DFT results

DFT (r2SCAN) gives ZrMoP4 in Cm a crystallographic density Dx of 5.25 g/cm^3, an energy relative to competing phases of 127 meV atom⁻¹, an atomization energy per atom of 4.84 eV/atom and an electronic density of states at the Fermi level N(EF) of 0.03 per eV per atom.
hybrid DFT (HSE06) predicts that LaAuO2 in Pbcm has a calculated Eg (direct) of 0.97 eV.
DFT-PBE gives orthorhombic BaBr2 in Pnma a net magnetic moment μ of 0.00 μB/atom.
r2SCAN+U, with Tm³⁺ and U = 5 eV predicts that TmLuO3 in R32 (U: 5, valence: 3) has a position of the highest occupied 4f level (r2SCAN+U) of -1.9 eV and an energy position of the first unoccupied 4f state from r²SCAN+U of 4.4 eV.